## cubic Ag₄(SO₄)Te (P2₁3)
r2SCAN meta-GGA results
Ag 4d electron count per atom (filled states): 9.9
occupied Ag 4d band centre relative to the VBM: -2.85 eV
Te 5s electron count per atom (filled states): 1.8
occupied Te 5s band centre relative to the VBM: -10.88 eV
Te 5p electron count per atom (filled states): 4.6
occupied Te 5p band centre relative to the VBM: -2.17 eV

## spinel Yb₂MnSe₄
r2SCAN+rVV10 results
Yb 5d electron count per atom (filled states): 1.9
Yb 4f electron count per atom (filled states): 13.3
centroid of the occupied Yb 4f PDOS (E_F = 0): -1.41 eV
Mn 3d electron count per atom (filled states): 5.3
centroid of the occupied Mn 3d PDOS (E_F = 0): -2.76 eV
Se 4p electron count per atom (filled states): 4.7

## cubic HfTiCr₄ (F4̄3m)
r2SCAN meta-GGA results
Hf 5d electron count per atom (filled states): 3.1
centroid of the occupied Hf 5d PDOS (E_F = 0): -1.77 eV
Ti 3d electron count per atom (filled states): 2.8
centroid of the occupied Ti 3d PDOS (E_F = 0): -1.33 eV
Cr 3d electron count per atom (filled states): 5.2
centroid of the occupied Cr 3d PDOS (E_F = 0): -1.67 eV

## tetragonal LaAgSbO (P4/nmm)
r2SCAN meta-GGA results
La 5d electron count per atom (filled states): 1.4
centroid of the occupied La 5d PDOS (E_F = 0): -3.94 eV
La 4f electron count per atom (filled states): 0.2
centroid of the occupied La 4f PDOS (E_F = 0): -3.09 eV
Ag 4d electron count per atom (filled states): 9.8
centroid of the occupied Ag 4d PDOS (E_F = 0): -4.57 eV